r2SCAN+rVV10//rev-vdW-DF2 run on reaction Ni(CH2CHCH2)(Cp)* → Ni(CH2CHCH)(Cp)* + H* on Ni-terminated δ-Ni2Si(100) (axes b < a < c) precovered with 1.9 CH2CHCH2 per nm², cell cross-section 1.05 nm^2 (remark: the same calculation in rev-vdW-DF2 missed its lab check on clean surfaces' barriers; the layer rearranges into a higher form than its reference, and a lower one may exist) finished: E_TS − E(gas-phase reactant) = -1.54 eV
DD-r2SCAN run on low quartz (silica), complex of a substitutional zirconium impurity at the silicon site and the fluorine interstitial, global-minimum configuration found for each charge state (remark: not checked against measurements) finished: V_rel (q = 0) = 28.4 Å3